Simulation summary

When the etch step (*O)3SiF + CF2(g) → (*O)2SiF-CF2-*O (CF2 inserting into the Si-O back bond) on α-cristobalite SiO2(101) with 4.9 F per nm² (1.63 nm² cell) is calculated with transition-state theory on rev-vdW-DF2//r2SCAN+rVV10 (remark: r2SCAN+rVV10 missed its lab check on barriers), the log10 of the reaction rate per free site in s⁻¹ from the gas phase at 1 Torr and 25 °C is -5.1, the log10 of the reaction rate per free site in s⁻¹ from the gas phase at 1 Torr and 250 °C is -2.5, the log10 of the reaction rate per free site in s⁻¹ from the gas phase at 1 Torr and 600 °C is -1.0, the base-10 logarithm of the first-order rate constant in s⁻¹ for reaction of the adsorbed reactant at 25 °C is 2.1 and the base-10 logarithm of the first-order rate constant in s⁻¹ for reaction of the adsorbed reactant at 250 °C is 5.6.
When CH<sub>4</sub> adsorbate on a clean GaAs(110) substrate (coverage 0.74 per nm², intact) is calculated with ωB97M-V//r2SCAN+rVV10 (remark: the same calculation in r2SCAN+rVV10 missed its lab check), the adsorbate binding energy E<sub>b</sub> (more negative = stronger binding) is -0.22 eV.
We ran PBEsol + Landauer transport on the fcc Ir(111) / 1 atomic plane of bcc W(110) / fcc Ir(111) junction (listed from the bottom up, matched at 15:14:15 surface cells, strained by up to 1.8%, each crystal's close-packed rows turned from the last one's by 11° then 11°, the two leads twinned) (remark: the same calculation in r2SCAN missed its lab check on sharp joins of pure metals; an idealized interface; a layer is distorted or partly rebuilt) and found that its resistance–area product (RA) is 0.939 fΩ m², its average electron reflection coefficient is 64.1 % and its conductance per area from the Landauer formula is 0.6826 ×10¹⁵ S/m².
When the etch step (*Si)2(*SiCl)SiCl + MeOH(g) → (*Si)2(*SiCl)Si(OCH3) + HCl(g) (MeOH replacing Cl) on Si(100)-(2×1), with one Cl on each dimer atom (1.18 nm² cell) is calculated with transition-state theory on RPBE//r2SCAN+rVV10 (remark: r2SCAN+rVV10 missed its lab check on barriers), the log10 of the reaction rate per free site in s⁻¹ from the gas phase at 1 Torr and 25 °C is -24.5, the log10 of the reaction rate per free site in s⁻¹ from the gas phase at 1 Torr and 250 °C is -13.5 and the log10 of the reaction rate per free site in s⁻¹ from the gas phase at 1 Torr and 600 °C is -7.6.